Computed values

RuAl (ruthenium aluminide) in Pm-3m, free-standing (110) slab, 1.05 nm thick,, conduction along [1-10] at 300 K, 5 atomic planes thick by PBEsol + non-self-consistent spin-orbit coupling on rescaled r2SCAN geometries (remark: not checked against measurements; functionals differ widely on its moments) => ballistic conductance normalised to width 11.8 G₀/nm, Sharvin conductance per unit cross section GSh/A 0.869 ×10¹⁵ S/m², Sharvin conductance per unit area relative to the bulk value 0.650, ratio of electrical conductivity to that of the bulk for a common constant relaxation time 0.479